First-principles data

MgZnSe2 [P3m1], (11-20) surface, 4.1 Å film / DFT-PBEsol / surface energy γ: 0.36 J/m2
Ba1 H3 N1 O6 Sr1 [P-6, no. 174] / DFT-r2SCAN / me*: 2.96 mₑ
BaSr3H6N2Se12 [P-6] / DFT-PBE / E_f: -0.46 eV atom⁻¹
Mo1 S1 Se2 Te1 W1 [Pm, no. 6] / PBE0 / computed bandgap: 1.89 eV
Sb2S3 [R-3m], sheet, 2 layers / HSE06@PBE / electron affinity: 4.94 eV
WS3 (tungsten trisulphide) [P4/ncc, no. 130], nanosheet, 2 ML / PBE+D3(BJ) / electron affinity: 4.77 eV
Pb3 Sr2 [P4/mbm, no. 127], (100) face, 16.9 Å thick / DFT-PBE / mean NN distance: 3.280 Å / z_max − z_min of the slab's atomic positions: 15.37 Å / shortest interatomic contact: 3.104 Å
Ag1 Se2 Te1 [I4/mmm, no. 139] / DFT-r2SCAN (remark: doubtful: the cell and its end members may not have kept one structure) / excess enthalpy over a mechanical mixture of Im-3m AgTe3 and Im-3m AgSe3: -29.44 meV per atom